A V_Pd (q = 0) center (site 2 of 3) in Ga6CuPd5 (C2/m, no. 12) (36 atoms/cell) was studied in r2SCAN meta-GGA, where its density of states within about 0.4 eV of the Fermi energy equals 0.284 states/eV per atom.